Calculated properties

TiIr3/6H-SiC (000-1) stack by r²SCAN => interface energy 1.12 J/m²
I4/mmm Rb2CaH4(001) on P4/nmm PbClF(001) by r²SCAN+rVV10 with HSE06 band edges => valence offset (film less substrate) 3.09 eV
Ca2AsI (10-14) [R-3m]/NaF (100) [Fm-3m] by r²SCAN+rVV10 => work of separation 0.49 J/m², shortest distance across 2.33 Å, interface dipole 1.76 eV
CaF2 (110) [Fm-3m]/AlAs (110) [F-43m] by r²SCAN+rVV10 => work of separation 1.21 J/m², shortest distance across 1.80 Å, interface dipole -2.63 eV
V3B2/3C-SiC (001) stack by r²SCAN => interface energy 2.41 J/m²
film of ScAl3N4 (010) [Cm] [wurtzite (11-20)] on Ca3Ti2O7 (110) [Cmc21] by r²SCAN+rVV10 with HSE06 band edges => valence offset (film less substrate) 1.48 eV, conduction offset (film less substrate) 2.49 eV
P4/nmm LaOCl(001) on P63mc MoN(10-10) by r²SCAN+rVV10 (remark: an idealized interface; this method failed its lab check) => inverse interface capacitance with relaxed ions -0.5 m²/F, added equivalent oxide thickness with relaxed ions -0.2 Å
Pnma Mg2SiO4(100) on I4/mmm Ca4As2O(001) by r²SCAN+rVV10 with HSE06 band edges => valence offset (film less substrate) -4.05 eV, conduction offset (film less substrate) 0.87 eV
a-HfO2–largely disordered BaHf interface, with 7 interfacial O atoms per nm² by r²SCAN with HSE06 band edges (remark: a learned potential made the glass; doubtful) => hole barrier 4.543 eV
Pm-3m RuAl(110) on P4mm BaTiO3(100) by r²SCAN+rVV10 (remark: this method failed a lab check: work of separation) => work of separation 1.94 J/m²
ML PdSe2 on a Mo (100) electrode by r²SCAN+rVV10 with HSE06 band edges (remark: the sheet didn't stay whole; this method failed a lab check: a barrier's change between two contacts, against spectra) => electron barrier 1.349 eV, hole barrier 0.896 eV
ThGe (100) [Fm-3m]/Fe (100) [Im-3m] by r²SCAN+rVV10 => work of separation 2.31 J/m², shortest distance across 2.40 Å, contact potential -0.01 eV
YAl0.25In0.75O3/PbHfO3 heterostructure grown on BaHf0.5Ge0.5O3(001) by a dielectric-dependent hybrid with spin–orbit coupling (remark: this method failed a lab check: barrier for electrons) => electron barrier from the first layer into the second -0.895 eV
SmRh (100) [Pm-3m]/TiP2S6 (110) [Fdd2] contact by r²SCAN+rVV10 with HSE06 band edges (remark: this method failed a lab check: a barrier's change between two metals on one substrate; 4f levels left out) => electron barrier 0.47 eV, hole barrier 1.85 eV
Ti2AlC (0001) [P63/mmc]/HfO2 (111) [Fm-3m] contact by r²SCAN+rVV10 with HSE06 band edges (remark: this method failed a lab check: a barrier's change between two metals on one substrate) => electron barrier 1.14 eV, hole barrier 4.30 eV
Cd (0001)/β-YF3-type YF3 (001) interface by r²SCAN+rVV10 => spacing 2.48 Å